Computed values

With GGA-PBEsol, we obtain for orthorhombic lithium magnesium nitride ((100) biaxial strain, ε = -1.5%) (remark: without LO-TO splitting) a highest optical phonon frequency at Γ of 629 cm-1. With GGA-PBE, we obtain for CuIn2PS2 (I-4m2) (at 1.5 GPa) (remark: doubtful: so small a gap may close between the k-points) a calculated band gap of 0.02 eV. Calculations on Mg2TiO4 (magnesium orthotitanate) (Fd-3m) (pressurized to 10 GPa) with r²SCAN yield a volume per atom of 10.0 Å3/atom. With r2SCAN+D3(BJ)+SOC, we obtain for ZrHfS4 (P-4m2) a calculated smallest valence-to-conduction band gap at the same k-point of 1.247 eV.